DFT results

Crystal & Space group & Case & Functional & Result \\
\hline
Tl4Nb2S11 & P-1 & - & r2SCANh & unit-cell edge length a 7.982 Å; b lattice parameter 9.043 Å; c lattice constant 13.306 Å; α 72.22 °; β 88.92 °; γ 85.13 ° \\
ScSI & Pmmn & on the r2SCAN+rVV10 structure & CAM-B3LYP & calculated E_g (direct) 5.44 eV \\